Computed values

When MgWRu2 (P4/mmm) is calculated with r2SCAN, the shear modulus is 108 GPa, the modulus of elasticity in tension is 273 GPa, the Poisson's ratio ν is 0.26, the volumetric mass density is 11.4 g/cm^3, the incompressibility K is 186 GPa and the AU is 0.12.

We ran r2SCAN on InLa2Ni2 (No. 65) and found that its optical dielectric constant (real part, 633 nm) is -3.9 and its ε″(633 nm) is 21.

When AgO6RhTe (No. 163) is calculated with HSE06, the calculated Eg is 0.36 eV.

We ran HSE06 on C20H24 (No. 148) and found that its calculated Eg is 5.38 eV.

We ran r2SCAN on NiPd5Zn6 (No. 65) and found that its absorptive part ε2 of the interband dielectric function averaged from 800 to 2500 nm is 14.

We ran r2SCAN on AsSc2Si (No. 63) and found that its R at λ = 450 nm is 43 %, its R at λ = 550 nm is 44 %, its R at λ = 633 nm is 40 % and its R at λ = 650 nm is 39 %.

We ran r2SCAN on Sr4In2N (I41/amd) and found that its average Bader charge of Sr is 1.29 e, its average Bader charge of In is -1.56 e and its average Bader charge of N is -2.04 e.

When Se3TeZr2 (No. 9) is calculated with r2SCAN+rVV10 shifted to the HSE06 gap, the calculated offset of the absorption onset above the band gap is 0.78 eV, the direct absorption onset at α = 10 μm⁻¹ is 1.47 eV, the α at 589 nm (direct transitions only) is 61 per μm and the ideal solar cell efficiency for a 0.5 μm thick absorber with direct absorption only is 8.7 %.

When MnRh2Ta (No. 139) is calculated with r2SCAN, the ρλ along the worst axis is 76.9 ×10⁻¹⁶ Ω m².

When AlFeIr2 (No. 123) is calculated with r2SCAN, the ε″ (interband, 0.5 eV) is 27, the ε″ (interband, 0.75 eV) is 20, the ε″ (interband, 1 eV) is 30, the ε″ (interband, 1.25 eV) is 35, the ε″ (interband, 1.5 eV) is 28 and the ε″ (interband, 2 eV) is 30.

We ran r2SCAN on GaPt6Sn (No. 121) and found that its mean Bader basin volume V_Bader of Pt is 16.9 Å³, its mean Bader basin volume V_Bader of Ga is 10.8 Å³ and its mean Bader basin volume V_Bader of Sn is 12.9 Å³.

We ran r2SCAN+rVV10 on C4H5N2SCl (No. 63) (remark: elastically unstable) and found that its volumetric mass density is 1.51 g/cm^3.

We ran r2SCAN on the 193Ir nuclear gamma resonance (NGR) spectrum of CaGa6Ir (No. 123) and found that its isomer shift (IS) at the Ir site relative to Ir metal is 0.37 mm/s.

We ran r2SCAN on As4Ca3Cu2Zn2 (No. 164) and found that its Zn quadrupolar coupling constant CQ (absolute value) is 2.73 MHz and its highest ν_NQR(Zn) is 0.818 MHz.

When CsB9H14 (cesium tetradecahydrononaborate) (No. 2) is calculated with r2SCAN, the 45 component of the elastic stiffness tensor in Voigt notation is -0.6 GPa, the 46 component of the elastic stiffness tensor in Voigt notation is -0.8 GPa and the 56 component of the elastic stiffness tensor in Voigt notation is -0.7 GPa.

We ran r2SCAN on Ca3MoN4 (Pmn21) and found that its mean Bader basin volume V_Bader of Ca is 13.3 Å³, its mean Bader basin volume V_Bader of Mo is 12.2 Å³ and its mean Bader basin volume V_Bader of N is 19.6 Å³.